{"formula": "rock-salt MgO", "case": "Pd_Mg, M_tot = 0 μ_B at q = +2, M_tot = 1 μ_B at q = +1", "xc": "DD-r²SCAN", "remark": "the carrier changes its orbital on the way; such barriers missed their lab check, and real ones can be far lower", "classical hole capture barrier at charge +1 from the configuration coordinate diagram [eV]": 0.19, "hole capture barrier from Marcus theory (initial charge state +1) [eV]": 0.13}
{"formula": "amorphous 2:1:3 indium-gallium-zinc oxide", "case": "In atom (bonded to 6 O; 3.21 Å from the defect) at interstitial H (charge -1; as H on metal; nearest metals Zn at 1.6 Å, Zn at 1.7 Å, Zn at 2.8 Å, Zn at 2.8 Å and Ga at 3.0 Å)", "xc": "HSE06 on r²SCAN geometries", "remark": "such values missed their lab check, which had only other elements; a learned potential made the glass; usually not the lowest form at this charge", "C_Q(¹¹⁵In) [MHz]": 156}
{"formula": "Ia-3 phase of In2O3 with germanium incorporated at 1.56% of its indium sites (4.8×10²⁰ dopants per cm³)", "case": "ordered array of neutral impurities, 6 nearest-neighbor O, pure host's r2SCAN lattice, local symmetry -3, spin-orbit coupling neglected", "xc": "TASK on r²SCAN geometries", "remark": "not checked against measurements; another form is close in energy, and other methods may prefer it", "relative band velocity at E_F (doped/undoped, with the dopant-array band-folding correction)": 1, "spectral weight of the band crossing E_F after unfolding [%]": 98, "Ge character of the band at the Fermi surface [%]": 1.6, "percentage contribution of the replaced atom to the undoped band at the Fermi level [%]": 0.9}
{"formula": "Pca2_1 Hf0.5Zr0.5O2(111) ferroelectric capacitor with Pt(111) electrodes under short-circuit boundary conditions", "case": "6 cation planes thick, ordered alloy, fcc Pt strained to fit the film, abrupt single-domain model, polarization counted from cubic fluorite, with Nb in place of all the outermost cations and 1/2 O added for each outermost cation at its top interface, polarized toward the top interface", "xc": "LDA on r²SCAN+rVV10 geometries", "remark": "the same calculation in HSE06 missed its lab check; an electrode reconstructed; rough, as the potential in the film isn't linear; the film became distorted at an interface", "electron barrier height for polarization directed away from the interface [eV]": 2.12, "electron barrier height for polarization directed toward the interface [eV]": 1.65, "E_F − E_V at the interface that the polarisation points away from [eV]": 1.89, "p-type Schottky barrier with polarisation pointing towards the interface [eV]": 2.37}
{"formula": "a-SiO2 with 4.1 surface OH sites per nm²", "case": "band of the antisymmetric Si-O stretch of OH bonded to Si (mixed with the bend of OH bonded to Si; one mode per cell) at the reacting site after the step O-H* + SiMe3Cl → O-SiMe3* + HCl, simulation cell of 1.5 nm²", "xc": "r²SCAN+rVV10", "remark": "not checked against measurements; one small patch, and a learned potential made the glass; the product may have lower forms", "surface-normal component of the infrared intensity per cell [km/mol]": 7.9}
{"formula": "hydroxylated α-Al2O3(0001) slab bearing 15.3 bridging OH per square nanometer of surface", "case": "band of the O-H stretch of OH bonded to two Al (the lower in wavenumber of 2 such; one mode per cell) at the reacting site before the step O-H* + RuCp2 → O-Ru(C5H5)* + CpH, simulation cell of 1.4 nm²", "xc": "PBEsol", "average interatomic distance in the bonds that stretch [Å]": 0.973}
{"formula": "gaseous Li(MeCp)", "case": "name: (methylcyclopentadienyl)lithium", "xc": "binary-encounter-Bethe (BEB) theory on G0W0 levels//ωB97X-D3(BJ)", "remark": "not checked against measurements", "total electron-impact ionization cross section at 50 eV [Å²]": 17.3, "total electron-impact ionization cross section at 70 eV [Å²]": 17.8, "total electron-impact ionization cross section at 100 eV [Å²]": 16.9, "total electron-impact ionization cross section at 200 eV [Å²]": 13.1, "total electron-impact ionization cross section at 500 eV [Å²]": 7.53, "total electron-impact ionization cross section at 1000 eV [Å²]": 4.53}
{"formula": "RuSi", "sg": "Pm-3m", "case": "interstitial Mo", "xc": "RPBE on r²SCAN geometries", "remark": "not checked against measurements; it pushes an atom of Ru off its site", "E_sol(Mo) vs. bulk Mo [eV]": 7.14}
{"formula": "otherwise clean Si0.5Ge0.5(001)-(2×1) coherently strained to Si (−2.0% strain)", "case": "reaction BCl* → B* + Cl* (decomposition of an adsorbed fragment; the group's Cl moves to a surface Ge atom that is bonded to its site) bridging neighbouring atoms of two dimers in one row (Si and Si), surface supercell of 2.36 nm²", "xc": "r²SCAN+rVV10", "remark": "one random arrangement of the alloy; the reference surface relaxed to a lower form", "R(Cl-Ge) in the transition-state geometry, new bond [Å]": 2.41, "transition-state interatomic distance of the B–Cl bond broken in the reaction [Å]": 2.32, "lower-bound estimate of the transition structure's imaginary frequency [cm^-1]": 253}
{"formula": "unpassivated germanium (100) in the p(2×2) tilted-dimer structure", "case": "Pt atom (in C8H13Pt; bonded to 7 C, and to Ge of the surface) of reacted Pt(MeCp)Me3 (split into C8H13Pt (on Ge) and CH3 (on Ge)), surface coverage 0.78 nm⁻²", "xc": "HSE06 ΔSCF on r²SCAN+rVV10 geometries", "remark": "its lab check passed, but had no case like this; its calibration, in a metal, may not carry over; other products may be lower; less sure for a transition metal in a compound", "Pt 4f7/2 BE (vs. E_vac of the adsorbate-free surface, one-point calibration to experiment) [eV]": 78.00}
{"formula": "hexagonal GaN", "case": "F_N-Mn_Ga, charge +2, spin 2, about Cs symmetry, nucleus: Ga with 4 N at 1.93 to 1.95 Å, 3.25 Å from the atom with the most spin, mean of 2 alike", "xc": "PBEsol on HSE06 geometries", "e²qQ/h for ⁶⁹Ga [MHz]": -6.79, "∫(ρ↑ − ρ↓) dV over the atom's Voronoi cell [electrons]": 0.017}
{"formula": "clean rutile SnO2 (110) surface", "case": "ordered monolayer of the carboxylic acid C13H23F3O2 (R-COOH → RCOO* + H*, R = 12,12,12-trifluorododecyl, H* on a surface anion)", "xc": "optB88-vdW on rev-vdW-DF2 geometries", "remark": "not checked against measurements; sensitive to the slab's thickness; a small difference, which magnifies errors; at one density or more, not every molecule is bonded to the surface; at one density or more, protons moved, so the layer isn't quite the equation's product", "incremental reaction energy per added molecule (3.11 → 4.66 nm⁻², negative if exothermic) [eV]": -2.3}
{"formula": "bilayer of WSiGeN4 (N-Si-N-W-N-Ge-N from the bottom) on MoSi2N4 midway between AbBcBbA BaAcAaB and AbBcBbA CbBaBbC stacking", "case": "site order bottom to top, uppercase = anion, coherently strained layers", "xc": "HSE06-D3(BJ) on r²SCAN+rVV10 geometries", "remark": "not checked against measurements; sensitive to the layer spacing, which this method didn't relax", "energy relative to the AbBcBbA BaAcAaB stacking [meV per unit cell]": 53.95}
{"formula": "substitutional nitrogen impurity (N_O) in an amorphous oxide of In and Ga in the atomic ratio 1:5", "case": "O site, d(O–Ga) = 1.86, 1.89 Å and d(O–In) = 2.08 Å in the pristine structure, E_F = E_CBM, chemical potentials from ½N2 and ½O2", "xc": "r2SCAN", "remark": "a learned potential made the glass; not checked against measurements, and a related check on crystals missed; one site in one model", "E^f (q = -1) [eV]": 3.80}
{"formula": "adsorbed SiH2I on the silicon-terminated (10-12) surface of TaSi2 already bearing 3.9 N(CH3)2 per square nanometer", "case": "A = 1.53 nm²", "xc": "rev-vdW-DF2", "remark": "the surface itself rearranges; the layer rearranges into a higher form than its reference, and a lower one may exist; an adsorbed state may be short-lived", "nearest surface Ta distance from adsorbate Si [Å]": 2.61, "nearest-neighbour distance from adsorbate Si to surface Si [Å]": 2.77, "nearest surface Si distance from adsorbate H [Å]": 1.72, "nearest surface Ta distance from adsorbate H [Å]": 1.88, "longest Si-H bond length in the adsorbate [Å]": 1.72, "intramolecular Si–I bond length of the adsorbed species [Å]": 2.56}
{"formula": "germanium vacancy (V_Ge) near the interface of SiO2 with (110)-oriented Si0.75Ge0.25 biaxially strained to match silicon", "case": "2.9 Å deep in Si0.75Ge0.25 from interface 1, site coordinated by 1 Ge and 3 Si", "xc": "HSE06", "remark": "one site in one model", "net spin magnetic moment in charge state -2 [μB]": 0.00, "smallest Si-Ge spacing across the vacancy for defect charge -2 [Å]": 2.60}